Formula & Symmetry & System & Method & Specific surface energy [J m-2] \\
\hline
VW2Si6 & Immm & (001) surface, 19.0 Å film & PBEsol & 3.04 \\
HgMgS₂ & P4/mmm, No. 123 & (110) slab, 10.7 Å slab & PBEsol & 0.34 \\